We ran r²SCAN+U on Ge2V2O7 (space group C2/c) (at T = 300 K) and found that its phonon frequency below which 50% of the heat is carried is 49 cm^-1 and its phonon frequency below which 90% of the heat is carried is 195 cm^-1. We ran r²SCAN+U on kieserite-type CoSeO4·H2O and found that its distance between the nearest hydrogen and oxygen atoms is 0.99 Å, its distance between the nearest selenium and oxygen atoms is 1.64 Å and its distance between the nearest cobalt and oxygen atoms is 2.05 Å. When SrCa3Ge2 (space group Pmc21) is calculated with DFT (r2SCAN), the elastic stiffness C44 is 21.9 GPa, the elastic stiffness C55 is 31.6 GPa and the elastic stiffness C66 is 22.8 GPa. When BaFeN2 (space group Cmce) is calculated with DFT (r2SCAN), the distance between the nearest iron and nitrogen atoms is 1.78 Å and the distance between the nearest barium and nitrogen atoms is 2.75 Å.